## amorphous SiO2 surface model (OH coverage = 4.1 nm⁻²), band of the symmetric C-H stretch of CH3 bonded to O (3 modes per cell) at the reacting site after the step O-H* + Si(nPr)(OMe)3 → O-Si(OMe)3* + C3H8, slab model with a cell area of 1.5 nm²
PBEsol results
remark: not checked against measurements; one small patch, and a learned potential made the glass; the product may have lower forms; rough, from few k-points
in-plane IR intensity per cell (x + y): 130 km/mol

## silicon (001) (clean, 2x1 reconstruction), band of the symmetric Si-Cl stretch of Cl bonded to Si (one mode per cell) at the reacting site after the step SiCl2(g) → SiCl2* (at neighbouring atoms of two dimers in one row (bare Ge and bare Ge)), slab model with a cell area of 2.4 nm²
r²SCAN+rVV10 results
remark: not checked against measurements; the product may have lower forms
I_IR per cell (E ⊥ surface): 48 km/mol

## β-Si3N4(0001) with NH2 and NH coverages of 6.0 and 6.0 nm⁻², band of the antisymmetric Mo-Cl stretch of Cl bonded to Mo (mixed with the skeletal bend at Mo bonded to four Cl and N; one mode per cell) at the reacting site before the step N-MoCl4* + NH3 → N-MoCl3(NH2)* + HCl (earlier: MoCl5 binds at N-H and loses Cl as HCl; one surface proton had also moved), slab model with a cell area of 1.5 nm²
PBEsol results
remark: not checked against measurements; less sure, as it couples to atoms that were held
I_IR per cell (E ⊥ surface): 0.8 km/mol